{"compound": "monoclinic Li2MnVO4", "space_group": "Pc, monoclinic", "method": "r²SCAN+U", "mean atomic volume [Å³/atom]": 11.3}
{"compound": "cubic Ac3Au3Sb4", "space_group": "I-43d, cubic", "method": "r²SCAN+rVV10", "mean atomic volume [Å³/atom]": 28.1}